DFT results

DFT-r2SCAN run on IrCo4Fe (space group No. 187) finished: formation energy per atom = 0.08 eV/atom
r²SCAN+rVV10 run on GeSeS3 (space group No. 1) finished: density ρ = 3.29 g/cm³, decomposition energy ΔEd (compound minus competing phases) = 17 meV atom⁻¹, cohesive energy = 3.42 eV/atom
DFT-r2SCAN run on TaScLuLiO6 (space group No. 7) finished: incompressibility = 150 GPa
DFT-r2SCAN run on FeSr2LiN2 (space group No. 131) finished: net magnetic moment μ = 0.50 Bohr magnetons per atom
diffusion Monte Carlo on cohesion (with LDA's fixed nodes) run on Mg2AsBr (space group No. 122) finished: DMC cohesive energy = 2.82 eV/atom
DFT-r2SCAN run on Pd3CoSe (space group No. 4) finished: maximum on-site magnetic moment = 1.88 μB, spontaneous magnetization = 0.00 T, abs(P(EF)) = 0.00 %, energy of the lowest non-ferromagnetic order relative to the ferromagnetic state = -23 meV per magnetic atom
DFT-r2SCAN run on Ca4O3 (space group P4/mmm) finished: formation energy per atom = -2.65 eV/atom
DFT-r2SCAN run on Ag2HfSiO5 (space group Pna21) finished: formation energy per atom = -2.31 eV/atom